Sc2O2Te (I4/mmm, tetragonal) | DFT (PBE) | lowest optical phonon at the zone centre (negative if imaginary) 48.82 cm⁻¹
tin monoxide, freestanding sheet, ε_xx = +4.8%, other strain components zero, x ∥ shortest lattice vector | DFT (PBE) | lowest optical phonon at the zone centre (negative if imaginary) 94.61 cm⁻¹
hcp ruthenium | PET-OMAD-S (machine-learned potential) | lowest optical phonon at the zone centre (negative if imaginary) 207.0 cm⁻¹
Cd2ZnS2Se (I-4m2, tetragonal), +1% (001) biaxial strain | PET-OMat-S (machine-learned potential) | lowest optical phonon at the zone centre (negative if imaginary) 45.78 cm⁻¹
cubic ZrO2 (Fm-3m), at 16 GPa | r2SCAN meta-GGA | lowest optical phonon at the zone centre (negative if imaginary) 303.3 cm⁻¹
FeCoNi2 (C2/m, monoclinic) | MEAM (force field) | lowest optical phonon at the zone centre (negative if imaginary) 145.0 cm⁻¹
anatase titanium dioxide (I4_1/amd, tetragonal), +2% (001) biaxial strain | DFT (PBEsol) | lowest optical phonon at the zone centre (negative if imaginary) 99.70 cm⁻¹
NbHfO4 (Cmmm, orthorhombic) | DFT (PBE) | lowest optical phonon at the zone centre (negative if imaginary) 107.2 cm⁻¹
NaGe2 (P-3m1, trigonal) | DFT (PBE) | lowest optical phonon at the zone centre (negative if imaginary) 103.8 cm⁻¹
layered perovskite strontium orthotitanate, -0.75% (100) biaxial strain | PET-MAD-S 1.6+D3(BJ) (machine-learned potential) | lowest optical phonon at the zone centre (negative if imaginary) 125.6 cm⁻¹
sodium niobate (R3m, rhombohedral) | PET-MAD-S 1.6 (machine-learned potential) | lowest optical phonon at the zone centre (negative if imaginary) 94.30 cm⁻¹
GeBr2, sheet | DFT (PBEsol) | lowest optical phonon at the zone centre (negative if imaginary) 64.93 cm⁻¹
wurtzite AlN (P63mc) | DFT (PBE) | lowest optical phonon at the zone centre (negative if imaginary) 238.0 cm⁻¹
MgScAlO4 (R3m, rhombohedral), P = 8 GPa | rigid-ion Morse (force field) | lowest optical phonon at the zone centre (negative if imaginary) 148.5 cm⁻¹
SrCdF4 (R-3m, rhombohedral) | DFT (PBEsol) | lowest optical phonon at the zone centre (negative if imaginary) 83.70 cm⁻¹ | mean electronic relative permittivity 2.572 | long-wavelength refractive index (mean over directions) 1.604 | birefringence (extraordinary less ordinary index) -0.009
IrCu6Al (R-3m, rhombohedral) | SevenNet-l3i5 (machine-learned potential) | lowest optical phonon at the zone centre (negative if imaginary) 56.74 cm⁻¹
WMoSe4 (P-6m2), +1.5% biaxial strain in the (0001) plane | PBE+D3(BJ) | lowest optical phonon at the zone centre (negative if imaginary) 27.82 cm⁻¹
AsPSeTe2 (R3m, rhombohedral) | PBE+D3(BJ) | lowest optical phonon at the zone centre (negative if imaginary) 60.02 cm⁻¹
ordered Cd0.5Zn0.5Se0.5Te0.5 (P3m1, trigonal), -1% (0001) biaxial strain | Stillinger-Weber (force field) | lowest optical phonon at the zone centre (negative if imaginary) 69.08 cm⁻¹
CaAl2 (I4/mmm, tetragonal) | DFT (PBE) | lowest optical phonon at the zone centre (negative if imaginary) 162.3 cm⁻¹
BaTiGa4 (P6/mmm) | PET-OMat-S (machine-learned potential) | lowest optical phonon at the zone centre (negative if imaginary) -74.24 cm⁻¹
TlNbCGe (R3m, rhombohedral) | PET-MAD-S 1.6 (machine-learned potential) | lowest optical phonon at the zone centre (negative if imaginary) -41.46 cm⁻¹
ZrNb3O8 (Pmm2) | MACE-MPA-0 (machine-learned potential) | lowest optical phonon at the zone centre (negative if imaginary) -25.91 cm⁻¹
ordered Hf0.5Zr0.5O2 (Pc, monoclinic), -2.4% (001) biaxial strain | PET-OMAD-S (machine-learned potential) | lowest optical phonon at the zone centre (negative if imaginary) 130.5 cm⁻¹
chalcopyrite CuGaSe2 (I-42d), +1.6% biaxial strain in the (001) plane, other dimensions held | DFT-LDA | lowest optical phonon at the zone centre (negative if imaginary) 70.61 cm⁻¹
B3N2As (P6_3/mmc, hexagonal) | rVV10 | lowest optical phonon at the zone centre (negative if imaginary) -413.0 cm⁻¹
α-cuprous aluminum tetrachloride, under +3% shear between [001] and [110] | DFT (PBEsol) | lowest optical phonon at the zone centre (negative if imaginary) 52.39 cm⁻¹ | mean electronic relative permittivity 3.171 | long-wavelength refractive index (mean over directions) 1.781
arsenic trisulfide (C2/m, monoclinic), lattice fixed to that of As2Se3 | revPBE+D3(BJ) | lowest optical phonon at the zone centre (negative if imaginary) 55.94 cm⁻¹
PtCoAl4 (I422, tetragonal) | MACE-MPA-0 (machine-learned potential) | lowest optical phonon at the zone centre (negative if imaginary) 127.2 cm⁻¹
RbLaS2 (R-3m, rhombohedral) | r2SCAN meta-GGA | lowest optical phonon at the zone centre (negative if imaginary) 68.85 cm⁻¹ | mean electronic relative permittivity 4.303 | long-wavelength refractive index (mean over directions) 2.074 | birefringence (extraordinary less ordinary index) -0.235
Ag2BiSbO6 (R3, rhombohedral) | MACE-MPA-0 (machine-learned potential) (remark: doubtful: it relaxed to a cell whose proportions differ from the given one's by over 8%) | lowest optical phonon at the zone centre (negative if imaginary) 55.24 cm⁻¹
CaF2 (Fm-3m) | DFT (PBE) | lowest optical phonon at the zone centre (negative if imaginary) 229.5 cm⁻¹